- Li5Cl4Br (I4/mmm): PBE+D3(BJ) orientationally averaged effective hole mass (harmonic average) 0.969 m₀
- ordered MoS1.5Se0.5 (C2/m, No. 12), +1.6% biaxial strain parallel to (100), zero out-of-plane strain: PBE+D3(BJ) orientationally averaged effective hole mass (harmonic average) 0.731 m₀, strain energy 6.997 meV per atom, average of the two in-plane principal stresses (tension taken as positive) 4.030 GPa
- Pb2HfGeN4 (Cm), +3% uniaxial strain along [100]: WC orientationally averaged effective hole mass (harmonic average) 0.853 m₀
- Ga2AlN3 (Cc, No. 9): vdW-DF-cx orientationally averaged effective hole mass (harmonic average) 0.466 m₀
- Ba2ZrTiO6 (P4/mmm, No. 123), (001) biaxial strain, ε = -1.5%: PBEsol (remark: doubtful) orientationally averaged effective hole mass (harmonic average) 1.135 m₀
- BaPbTi2O6 (I4mm), +1.6% biaxial strain in the (001) plane, other dimensions held: PBEsol orientationally averaged effective hole mass (harmonic average) 0.965 m₀, strain energy 6.660 meV per atom, average of the two in-plane principal stresses (tension taken as positive) 5.469 GPa
- ZrPCl (P-4m2, No. 115), at 0.5 GPa: LDA orientationally averaged effective hole mass (harmonic average) 0.933 m₀
- CaZrO2I2 (P4mm, No. 99): PBE (remark: doubtful) orientationally averaged effective hole mass (harmonic average) 0.694 m₀
- SrPbTi2O6 (I-42m, No. 121): PBEsol+U (remark: doubtful) orientationally averaged effective hole mass (harmonic average) 1.506 m₀
- ScIn3Ga2N6 (Cm), on the lattice of ScIn3Al2N6: PBEsol (remark: doubtful) orientationally averaged effective hole mass (harmonic average) 1.221 m₀
- GaB2N2P (Amm2, No. 38), using the AlB2N2P cell parameters: LDA orientationally averaged effective hole mass (harmonic average) 0.647 m₀
- Mg2InGa3O8 (R-3m, No. 166), (0001) biaxial strain, ε = -1.6%: PBEsol (remark: doubtful) orientationally averaged effective hole mass (harmonic average) 1.465 m₀
- cubic perovskite lanthanum aluminate, +1% strain applied along the [110] axis: PBE+D4 orientationally averaged effective hole mass (harmonic average) 0.858 m₀
- AlB3P4 (P-43m), +3% uniaxial strain along [111]: PBE orientationally averaged effective hole mass (harmonic average) 0.305 m₀
- ordered AlSe0.5S0.5 (P-6m2, No. 187): PBE+D3(BJ) orientationally averaged effective hole mass (harmonic average) 0.514 m₀, isotropic shear modulus μ (Hill approximation) 19.90 GPa, Young's modulus (Voigt–Reuss–Hill average) 49.58 GPa, C11 102.4 GPa, C12 27.71 GPa
- Si2CGe (I-42d), +1% biaxial strain in the (001) plane: LDA orientationally averaged effective hole mass (harmonic average) 0.640 m₀, strain energy 2.225 meV per atom, average of the two in-plane principal stresses (tension taken as positive) 2.436 GPa